Simulation summary

Co2La5Te (space group I4/mcm) was studied in r²SCAN, where its nearest neighbours (La–Co) equals 2.77 Å and its nearest neighbours (La–Te) equals 3.47 Å.
Within r²SCAN+rVV10, HgLaTe3Tl (space group Cmcm) is found to have a nearest neighbours (Hg–Te) of 2.82 Å, a nearest neighbours (La–Te) of 3.23 Å and a nearest neighbours (Tl–Te) of 3.48 Å.
FeRu5 (space group Amm2) was studied in r²SCAN, where its nearest neighbours (Fe–Ru) equals 2.62 Å and its nearest neighbours (Ru–Ru) equals 2.63 Å.
Within r²SCAN, Mg16MnAl12 (space group Cm) is found to have a nearest neighbours (Al–Al) of 2.63 Å, a nearest neighbours (Mn–Al) of 2.72 Å, a nearest neighbours (Mg–Al) of 2.82 Å, a nearest neighbours (Mg–Mn) of 2.93 Å and a nearest neighbours (Mg–Mg) of 2.99 Å.
Within r²SCAN, Mg3NbCo8 (space group P3m1) is found to have a nearest neighbours (Co–Co) of 2.35 Å, a nearest neighbours (Mg–Co) of 2.78 Å and a nearest neighbours (Nb–Co) of 2.79 Å.
Within r²SCAN, Mg4ScZn7 (space group P3m1) is found to have a nearest neighbours (Zn–Zn) of 2.53 Å, a nearest neighbours (Mg–Zn) of 2.70 Å, a nearest neighbours (Sc–Zn) of 3.01 Å and a nearest neighbours (Mg–Mg) of 3.06 Å.
BiLa3Na4S8 (space group R-3m) was studied in r²SCAN+rVV10, where its nearest neighbours (Bi–S) equals 2.85 Å, its nearest neighbours (La–S) equals 2.87 Å and its nearest neighbours (Na–S) equals 2.94 Å.
Ag2Cl7K2Na (space group I4/mmm) was studied in r²SCAN+rVV10, where its nearest neighbours (Ag–Cl) equals 2.49 Å, its nearest neighbours (K–Cl) equals 3.06 Å and its nearest neighbours (Na–Cl) equals 3.42 Å.
Ge2LaPdRu (space group I-4m2) was studied in r²SCAN, where its nearest neighbours (Pd–Ge) equals 2.48 Å, its nearest neighbours (Ru–Ge) equals 2.48 Å and its nearest neighbours (La–Ge) equals 3.27 Å.
elemental manganese (space group P4132) was studied in r²SCAN, where its nearest neighbours (Mn–Mn) equals 2.48 Å.
Within r²SCAN+rVV10, Cl8CsPd2 (space group P2/m) is found to have a nearest neighbours (Pd–Cl) of 2.29 Å and a nearest neighbours (Cs–Cl) of 3.48 Å.
AlSb3V2 (space group P-4m2) was studied in r²SCAN, where its nearest neighbours (Al–Sb) equals 2.66 Å, its nearest neighbours (V–Al) equals 2.76 Å and its nearest neighbours (V–Sb) equals 2.76 Å.